Simulation summary

Q: What does RPA@r²SCAN give for CrNb₂V (C2) (remark: doubtful: it includes the strain energy of another functional's geometry)?
A: The mixing energy relative to V₃Cr and Nb₃Cr in the Immm structure is 30.08 meV/atom.